| Crystal | System | Functional | Remark | Zinc-67 quadrupolar coupling C_Q [MHz] | η$_{Q}$ |
|---|---|---|---|---|---|
| low-density a-InGaZnO$_{4}$ (ρ = 5.53 g/cm³) | Zn atom (bonded to 4 O at 1.91 to 2.09 Å), pristine, quenched model 3 | r²SCAN | such values missed their lab check; a learned potential made the glass; the sign means little, as η is near 1 | 28.0 | 0.97 |